In$_{2}$Sn$_{3}$Sb$_{2}$ (Pnnm) | r²SCAN+rVV10 | density 7.09 g/cm³ | energy above competing phases 246 meV/atom | cohesive energy 2.91 eV/atom | states at Fermi level 0.53 per eV per atom